With DFT (r2SCAN), we obtain for a neutral iron-on-manganese antisite (Fe_Mn) in FeMnTi₂ (Fm3̄m) (vs. pure elements, 32 atoms/cell) a ΔE_f of -0.27 eV. With DFT-PBEsol, we obtain for a thin film exposing the (100) face of Al₃Au₃La (roughly 9 angstroms thick, using the ordered phase's crystallographic axes, outermost aluminum atoms replaced by indium) a work function Φ of 4.15 eV. With DFT-PBEsol, we obtain for BeCu₂Se₄Si (Amm2) a DOS near E_F (about ±0.4 eV) of 0.183 states/eV per atom. With SevenNet-l3i5 (machine-learned potential), we obtain for a (100) slab of InLa₆Zn (I4/mmm) (thickness t = 5.3 Å) an E_surf of 0.40 J/m². Calculations on a (100) slab of Co₂PtRh (I4̄m2) (thickness t = 7.4 Å) with HISS yield a work function Φ of 4.45 eV. Calculations on Zn2Cr3AlSe8 (R-3m) with PBEsol+DMFT yield a computed electronic band gap of 1.09 eV. Calculations on the neutral carbon vacancy (V_C) (site 4 of 5) in C₅NbSi₃W (P3m1) (supercell size: 40 atoms) with hybrid DFT (HSE06) yield a DOS near E_F (about ±0.4 eV) of 0.187 states/eV per atom. Calculations on Fe2Co5PtNi4 (P-1) with hybrid DFT (HSE06) yield a computed electronic band gap of 0.00 eV. Calculations on a (010) slab of Cd₂PbSeTe₂ (Cm) (thickness t = 6.8 Å) with hybrid DFT (HSE06) yield a conduction band minimum below the vacuum level of 3.51 eV. Calculations on the neutral hafnium vacancy (V_Hf) in HfOZr₂ (Pnna) (supercell size: 32 atoms) with DFT-PBEsol yield a DOS near E_F (about ±0.4 eV) of 0.642 states/eV per atom. Calculations on a (100) slab of Pt₄Ru₅ (I4/mmm) (thickness t = 8.1 Å) with hybrid DFT (HSE06) yield a work function Φ of 4.63 eV. Calculations on a (110) slab of ordered InP₀.₅As₀.₅ (P4/mmm) (thickness t = 5.6 Å) with hybrid DFT (HSE06) (remark: doubtful) yield a work function Φ of 5.08 eV. Calculations on a (100) slab of AuCaGa₂Pd (P4/nmm) (thickness t = 6.3 Å) with DFT-PBEsol yield an E_surf of 1.08 J/m². With DFT-PBEsol, we obtain for the (110) surface of FeCoPdNi (P4mm) (7.2 Å film) an E_surf of 2.26 J/m². Calculations on CLa₄Ni₃O₇ (Immm) (well-separated dopants) with DFT-PBEsol (remark: doubtful) yield a net magnetic moment of the simulation cell (spin only) of 0.519 Bohr magnetons and a pair binding energy (negative = bound) of 0.581 eV. Calculations on LaCo2 (P6/mmm) with DFT-PBEsol yield a net spin moment of 0.44 μ_B/atom. Calculations on V substituting for Ti in Ti4N5 (I4/m) (1 in 16) with DFT (r2SCAN) yield a substitutional energy of 1.45 eV. With HSE06+D3(BJ), we obtain for HfSe₆TaZr (R3) (remark: doubtful: it includes the strain energy of another functional's geometry) a ΔE_f of -1.28 eV/atom. Calculations on Sc₆Si₂SnZn₆ (C2/m) with DFT (r2SCAN) yield a cell volume per atom of 17.8 Å³/atom. With DFT (r2SCAN), we obtain for a (112̄0) slab of As₂PtRb₄ (R3̄m) (thickness t = 11.6 Å) a nearest-neighbor distance averaged over all atoms of 2.954 Å, a film thickness t from the outermost nuclear positions of 8.873 Å and a minimum distance between any two atoms of 2.324 Å. With PET-MAD-S 1.6 (machine-learned potential), we obtain for ordered Zr₀.₅Ti₀.₅VN₂ (R3m) an elastic constant C44 of 177.5 GPa and a Voigt-Reuss-Hill Poisson ratio ν_VRH of 0.278. Calculations on the neutral palladium vacancy (V_Pd) (site 2 of 3) in Ge₄NiPd₃ (Pm) (vs. pure elements, 32 atoms/cell) with hybrid DFT (HSE06) (remark: doubtful: it includes the strain energy of another functional's geometry) yield a ΔE_f of 1.90 eV. Calculations on a thin film exposing the (110) face of CuRuZn₂ (≈8-Å-thick layer) with MGGAC yield a work function Φ of 4.71 eV. Calculations on a neutral native germanium interstitial (Geᵢ) in C₂GeSi₄ (Cm) (supercell size: 42 atoms) with DFT (r2SCAN) yield a DOS near E_F (about ±0.4 eV) of 0.148 states/eV per atom.